First-principles data

fluorine-terminated anatase TiO2(101) (5.2 terminal F/nm², 5.2 bridging F/nm²), surface Ti atom (bonded to 2 F and 4 O, and to N of the adsorbate; 1.3 Å below the adsorbate-free surface's top heavy atom) beside intact adsorbed pyridine, adsorbed at a surface density of 0.86 × 10¹⁴ per cm² by r2SCAN on r2SCAN+rVV10 geometries → ground-state q_Bader(Ti) 2.36 e